Computed values

Within RPBE on r2SCAN geometries, solute Ru atoms in dinickel silicide in #62 (rich limits set by the pure elements or spontaneous vacancies, ignoring other compounds) (remark: the same calculation in r2SCAN missed its lab check) is found to have an equilibrium activation energy of diffusion by Ni vacancies, from its most stable site (Ni-rich) of 2.37 eV and an equilibrium activation energy of diffusion by Ni vacancies, from its most stable site (Si-rich) of 1.59 eV.